isolated Co adatom on Co(0001) with 0.25 ML of Si substituted into the surface layer | transition-state theory on RPBE (remark: not checked against measurements; the added element's arrangement is assumed) | jump rate per path along the easiest diffusion direction at 25 °C: 2.2e+10 s⁻¹ | jump rate per path along the easiest diffusion direction at 100 °C: 5.9e+10 s⁻¹
fluorinated α-Al2O3(0001), with 5.1 terminal F and 5.1 bridging F per nm² | r²SCAN ΔSCF on r²SCAN+rVV10 geometries (remark: its lab check passed, but had no case like this; its calibration, in a metal, may not carry over) | Al 2p3/2 core-electron binding energy (CEBE) in the slab interior at ~6 Å depth, referred to vacuum and anchored to one measured line: 82.73 eV
amorphous HfO₂ with 6.7 OH/nm², tetrakis(dimethylamido)hafnium adsorbed on a full inhibitor layer of butanethiol (bound by BuSH + OH* → C4H9S* + H2O; 3.3 per nm²), surface cell area 1.19 nm² | transition-state theory on r²SCAN+rVV10 (remark: not checked against measurements; one patch of a glass that a learned potential made; with estimated vibrations) | Arrhenius Ea for molecular desorption at 250 °C: 0.74 eV | log10 of the pre-exponential for desorption of the adsorbed molecule without reaction, in s⁻¹, at 250 °C: 19.1 | base-10 logarithm of the rate constant for desorption of the intact molecule in s⁻¹ at 150 °C: 10.2 | base-10 logarithm of the rate constant for desorption of the intact molecule in s⁻¹ at 250 °C: 12.0 | base-10 logarithm of the rate constant for desorption of the intact molecule in s⁻¹ at 350 °C: 13.1
the aqueous equilibrium [Ga(H2O)6]³⁺ + C2H4NO2⁻ ⇌ [Ga(C2H4NO2)(H2O)4]²⁺ + 2 H2O, ligand, in any protonation state: acetohydroxamate | ωB97M-V/SMD//B3LYP-D4 with no outer waters (remark: this method missed its lab check; the method's mean absolute error on like measurements is 8.1 log units) | log10 K_assoc at T = 25 °C: 27.0 | standard Gibbs free energy of reaction at 25 °C: -154.3 kJ mol⁻¹